First-principles data

Task: estimate the DFT (LDA) result for GaIn5N6 [P31m] (uniaxial ε_[1-100] = +3%, ε⊥ = 0).
Answer: mean distance to the nearest neighbour 2.069 Å, shortest distance from In to its first shell of neighbours 2.138 Å and longest distance from In to its first shell of neighbours 2.195 Å